r2SCAN+SOC predicts that trigonal CV₂ in P3̄m1, #164 has a N(E) within ~0.4 eV of E_F of 0.520 states/eV per atom. r²SCAN predicts that orthorhombic BaAgGe₃ (barium silver germanide) in Fmm2, #42 has a N(E) within ~0.4 eV of E_F of 0.268 states/eV per atom and a highest Gamma-point phonon wavenumber of the calculated cell of 200.8 cm^-1. WC gives monoclinic Ge₅C in P2₁, #4 (+4.5% uniaxial strain along [010]) a N(E) within ~0.4 eV of E_F of 0.213 states/eV per atom. MS1 predicts that Mg2HfZr7Zn2 in I4mm (+3% uniaxial strain along [001]) has a N(E) within ~0.4 eV of E_F of 0.871 states/eV per atom, an E(ε) − E(0) of 1.873 meV per atom and a stress along the uniaxial loading direction (positive for tension) of 1.148 GPa. r²SCAN gives trigonal B₃P₂Bi in P3m1, #156 a N(E) within ~0.4 eV of E_F of 0.077 states/eV per atom, a G_H of 104.0 GPa, a Hill-averaged Young's modulus of 245.2 GPa, a second-order elastic constant C11 of 270.1 GPa, a second-order elastic constant C12 of 63.45 GPa and a second-order elastic constant C13 of 39.16 GPa. DFT-LDA predicts that orthorhombic Hf-Cu-Ag compound Hf₂CuAg in Cmm2, #35 has a N(E) within ~0.4 eV of E_F of 0.520 states/eV per atom. GGA-PBEsol predicts that monoclinic Zr₆Al₂GaC₃ (zirconium aluminum gallium carbide) in C2/m, #12 (-2% biaxial strain in the (001) plane) has a N(E) within ~0.4 eV of E_F of 0.444 states/eV per atom, an E(ε) − E(0) of 12.51 meV per atom and an average in-plane stress (tensile positive) of -5.956 GPa. GGA-PBEsol predicts that Ta3MoAu2 in Amm2 has a N(E) within ~0.4 eV of E_F of 0.646 states/eV per atom, a G_H of 64.90 GPa, a Hill-averaged Young's modulus of 177.2 GPa, a highest Gamma-point phonon wavenumber of the calculated cell of 202.1 cm^-1, a Voigt-Reuss-Hill Poisson ratio ν_VRH of 0.365 and a longitudinal wave speed c_L in a polycrystal of 4.244 km/s. HSE predicts that hexagonal Mo₃Ti₃Ge₂Si in P6̄2m, #189 has a N(E) within ~0.4 eV of E_F of 0.514 states/eV per atom. DFT-LDA gives Mn2AsPSe8 in P-1 a N(E) within ~0.4 eV of E_F of 0.349 states/eV per atom, a spin polarization near E_F of -8.28 %, a largest local magnetic moment (spin contribution) of 2.841 μ_B and a mixing enthalpy with respect to C2/m MnAsSe₄ and C2/m MnPSe₄ of 3.150 meV per atom. HSE predicts that Ta2TiMo9 in Immm has a N(E) within ~0.4 eV of E_F of 0.438 states/eV per atom and a mixing enthalpy with respect to Immm TiMo₃ and Immm TaMo₃ of -0.048 meV per atom. r²SCAN predicts that tetragonal Ti-Ni-In compound Ti₃Ni₂In in P4/mmm, #123 has a N(E) within ~0.4 eV of E_F of 1.045 states/eV per atom and a highest Gamma-point phonon wavenumber of the calculated cell of 306.5 cm^-1. AM05 gives hexagonal Nb-Fe-Ir compound NbFeIr₆ in P6̄m2, #187 (remark: not the ground state) a N(E) within ~0.4 eV of E_F of 0.769 states/eV per atom, a spin polarization near E_F of 26.17 % and a largest local magnetic moment (spin contribution) of 2.719 μ_B. DFT-LDA predicts that rhombohedral In₅B₂Sb₃As₄ in R3m, #160 has a N(E) within ~0.4 eV of E_F of 0.103 states/eV per atom. vdW-DF2 predicts that HfTiNi4 in F-43m has a N(E) within ~0.4 eV of E_F of 1.214 states/eV per atom. r²SCAN gives SrLaPd2As2 in C2/m a N(E) within ~0.4 eV of E_F of 0.299 states/eV per atom.